Computed values

We ran r2SCAN on a Ge-on-Si substitution next to a Ti-on-Si substitution in 4H-silicon carbide (hk configuration on Si sites, total magnetic moment 0 μ_B for q = 0 and 1 μ_B for q = -1) (remark: the pair isn't bound at some charges; one charge would lose its carrier to a band; such values missed their lab check) and found that its relaxation energy (charge 0, from the geometry of charge -1) is 0.34 eV, its Huang Rhys factor (charge 0, from the geometry of charge -1) is 5.9, its effective phonon energy (charge 0, along the 0/-1 configuration coordinate) is 49 meV, its relaxation energy (charge -1, from the geometry of charge 0) is 0.26 eV, its Huang Rhys factor (charge -1, from the geometry of charge 0) is 4.6 and its effective phonon energy (charge -1, along the 0/-1 configuration coordinate) is 44 meV.